First-principles data

DFT (r2SCAN) gives Fe on the Ga site in CuAu-I ordered InGaAs₂ (net spin moment: 5 μB for charge 0, 4 μB for charge -1) (remark: one charge would lose its carrier to a band; this method missed its lab check) a (−/0) thermodynamic transition level above the valence band edge of 0.40 eV and a (−/0) thermodynamic transition level below the conduction band edge of -0.10 eV. RPBE//rev-vdW-DF2 predicts that the reaction Mo(CH2CHCH2)Cp(CO)2* → MoCp(CO)2* + CH2CHCH2* on Mo(321) precovered with 10.8 NH per nm² (supercell area of 1.67 nm²) (remark: the clean surface was searched harder than the layer; only an estimate, as no saddle converged; it binds differently on the clean surface; the clean surface's value is doubtful) has a transition-state destabilization relative to the clean surface, both energies referenced to the gas (positive = less stable) of 4.16 eV. hybrid DFT (HSE06) gives a Ge vacancy near the interface of HfO₂/SiO₂ on Si₀.₇₅Ge₀.₂₅(001) strained in-plane to Si (1.7 Å into Si₀.₇₅Ge₀.₂₅ from interface 4, lower (001) face of Si₀.₇₅Ge₀.₂₅ against SiO₂, site bonded to 4 Si) (remark: one site in one model; the defect moves or rebonds away from this site; its rebonding leaves an atom further out short of a bond) a net spin magnetic moment in charge state +2 of 0.00 Bohr magnetons, a minimum Si–Si distance across the vacancy (q = +2) of 2.31 Å and a maximum Hirshfeld spin moment on a single atom (Ge), charge state +2 of -0.18 Bohr magnetons. RPBE//r2SCAN+rVV10 gives the reaction GeH3SiH3(g) → GeH2SiH3* + H* (dissociative adsorption) at facing atoms of two dimer rows (bare Si and bare Si) on clean Si(001)-2×1 (2.36 nm² cell) (remark: not checked against measurements) an E(pre-reaction complex) − E(surface) − E(gas-phase reactant) of 0.06 eV. optB86b-vdW gives a bilayer of SnSSe (S-Sn-Se from the bottom) sliding from AbC AcB to AbC BaC stacking (sites lettered from the bottom, anions in capitals) (remark: not checked against measurements; sensitive to the choice of valence shells) an interlayer binding energy density in AbC BaC stacking of 20.91 meV/Å², a sliding energy barrier from AbC BaC stacking of 26.68 meV per unit cell, an E_b per area for sliding from AbC BaC stacking order of 2.190 meV/Å², a sliding energy barrier from AbC AcB stacking of 16.62 meV per unit cell and a maximum lateral shear stress between the layers, starting from AbC BaC stacking of 488 MPa. r2SCAN on HSE06 geometries predicts that Pt on the Ga site in GaAs (gallium(III) arsenide) (charge 0, spin 3/2, about Td symmetry, nucleus: Ga with 4 As at 2.45 to 2.46 Å, 6.92 Å from the atom with the most spin, mean of 12 alike) (remark: the ground state is unsure; the isotropic part lacks core polarization; in a test radical the isotropic part was over 25% off the all-electron value) has a ⁶⁹Ga isotropic hyperfine coupling of 1.58 MHz and a dipolar hyperfine coupling T(⁶⁹Ga) (A∥ = A_iso + 2T) of 0.21 MHz. hybrid DFT (HSE06) gives B on Si's site next to B on Si's site in 3C-SiC in F-43m (3C polytype, charge -1, spin 1/2, about Cs symmetry, nucleus: Si with 4 C at 1.87 to 1.90 Å, 1.87 Å from the atom with the most spin, mean of 2 alike) (remark: the isotropic part lacks core polarization) a Fermi-contact hyperfine coupling a for silicon-29 of 28.1 MHz and a ²⁹Si anisotropic hyperfine parameter b (with A∥ = a + 2b) of 0.99 MHz. harmonic transition-state theory on rev-vdW-DF2 gives the reaction Rh(C2H4)2(acac)* → Rh(CH3C(O)CHC(CH2)O)(C2H4)2* + H* on Rh(111) precovered with 1.3 acac per nm² (1.57 nm² cell, acac: acetylacetonate) (remark: this method missed its lab check on clean surfaces' barriers; any barrier to entering the layer is left out; may be too fast, as any rise to the separated fragments isn't counted) a log10(s_r) at 300 °C, with s_r the reactive sticking coefficient without blocking by the layer of 0.0. hybrid DFT (HSE06) gives Bi on the Zn site in zincblende zinc(II) sulfide a nearest-neighbour Bi–S distance, charge state +1 of 2.63 Å, a Bi off-site displacement, q = +1 of 0.12 Å, a nearest-neighbour Bi–S distance, charge state 0 of 2.62 Å, a Bi off-site displacement, q = 0 of 0.73 Å, a nearest-neighbour Bi–S distance, charge state -1 of 2.66 Å and a Bi off-site displacement, q = -1 of 0.92 Å. HSE06-D3(BJ)//r2SCAN+rVV10 gives the reaction Y* + 3 F* + 2 CH3OH(g) → Y vacancy + YF(OCH3)2(g) + 2 HF(g) at a top Y atom (originally bonded to 8 F) on (010) YF₃ (1.66 nm² supercell) (remark: r2SCAN+rVV10 missed its lab check on which materials etch) an energy of the overall reaction per atom removed of 7.05 eV. rev-vdW-DF2//r2SCAN+rVV10 gives the reaction Hf* + 4 F* + 4 CH3SH(g) → Hf vacancy + Hf(SCH3)4(g) + 4 HF(g) at a top Hf atom (originally bonded to 6 F; already out on the surface, 6.3 Å from its lattice site) on fluorinated m-HfO₂(1̄11) with 18.3 F/nm² (rebuilt surface, 1.31 nm² simulation cell) (remark: r2SCAN+rVV10 missed its lab check on which materials etch; the surface has many rebuilt forms, and lower ones may exist; the surface is metastable, as it has a lower form) an energy of the overall reaction per atom removed of 5.60 eV. hybrid DFT (HSE06) predicts that W on the Si site in zircon (ZrSiO₄) (remark: a further charge may be stable) has a most positive stable charge state of 2 e. DFT (r2SCAN) predicts that an O vacancy with added 2 H near the interface of SiO2 on Si(001) (model 2) (0.8 Å into the Si from interface 1) (remark: one site in one model; this method missed its lab check) has a d(Si-H), q = 0 of 1.501 Å, a silicon–hydrogen harmonic stretching wavenumber, charge state 0 of 2030 1/cm, an anharmonic Si-H stretch wavenumber, charge state 0 of 1935 1/cm, a Si-D stretch frequency in the harmonic approximation, charge state 0 of 1461 1/cm and a ν_anh(Si-D), charge 0 of 1412 1/cm. transition-state theory on r2SCAN+rVV10 predicts that the ligand transfer Cl* + Hacac → acac* + HCl, which hands acac to the added Co atom (originally bonded to 4 Cl) on CoCl2(10-14) with one added CoCl2 unit (1.49 nm² cell) (remark: this method missed its lab check on barriers; a higher saddle may lie on the way) has a log10 k_ads→TS (s⁻¹) at 150 °C, adsorbed state as reactant of 5.5, a log10 k_ads→TS (s⁻¹) at 250 °C, adsorbed state as reactant of 6.8 and a log10 k_ads→TS (s⁻¹) at 350 °C, adsorbed state as reactant of 7.7. LDA on r2SCAN+rVV10 geometries gives a short-circuited W(110)/ZrO₂(001)/W(110) capacitor with a polar Pca2_1 film (8 cation planes thick, bcc W strained to fit the film, abrupt single-domain model, polarization counted from cubic fluorite, polarized from bottom to top, with one O moved from the film's outermost layer into the electrode at the bottom interface, one per 80 Å², neutral cell) (remark: the same calculation in r2SCAN+rVV10 missed its lab check) a ΔE for O transfer (film → electrode) of 2.39 eV. HSE06 on r2SCAN geometries predicts that an H atom (neighbours Ga at 1.56 Å (which has 3 O), Zn at 1.78 Å (4 O); nearest O at 2.37 and 2.53 Å) at interstitial H (charge -1; as H on metal; nearest metals Ga at 1.6 Å, Zn at 1.8 Å, Ga at 3.1 Å, In at 3.2 Å and Ga at 3.3 Å) in a-InGaZnO (In:Ga:Zn = 1:3:2) (remark: such values missed their lab check, which had only other elements; a learned potential made the glass; usually not the lowest form at this charge) has an electric quadrupole coupling constant C_Q of the ²H nucleus of 0.104 MHz and an electric-field-gradient (EFG) asymmetry η of 0.13.